DFT results

Au4V3Nb (space group I4/mmm)
functional: PET-OMat-S (machine-learned potential)
V/N: 16.2 Å³ per atom